Simulation summary

When a neutral missing aluminum atom (site 2 of 8) in Al8N7P [Cm] (supercell size: 32 atoms) is calculated with DFT-LDA (remark: doubtful), the calculated maximum gap around the Fermi energy is 0.650 eV.
When a phosphorus-for-sulfur substitution (6-fold site) in Au2KRbS2 [Amm2] (1 out of 8) is calculated with HISS (remark: doubtful), the calculated maximum gap around the Fermi energy is 1.664 eV.